Q: What does r2SCAN+rVV10 give for a surface Ni atom (bonded to 6 Al and 4 Ni, and to I of the adsorbate; 0.1 Å below the adsorbate-free surface's top heavy atom; one of 2 alike) beside reacted HI (split into I (on Al and Ni) and H (on Ni)) on bare NiAl(110) surface (coverage 1.08 per nm²) (remark: other products may be lower)?
A: The shortest bond length Ni-Al is 2.40 Å, the longest bond length Ni-Al is 2.54 Å, the shortest bond length Ni-Ni is 2.79 Å, the longest bond length Ni-Ni is 2.90 Å and the bond length Ni-I (to the adsorbate) is 2.66 Å.